First-principles data

Ba2LaAuO6 (Fm-3m), electrons by r²SCAN with spin–orbit coupling -> (PF/τ)_max (300 K) 35 ×10¹⁰ W/(m K² s), (PF/τ)_max (600 K) 60 ×10¹⁰ W/(m K² s), (PF/τ)_max (900 K) 80 ×10¹⁰ W/(m K² s)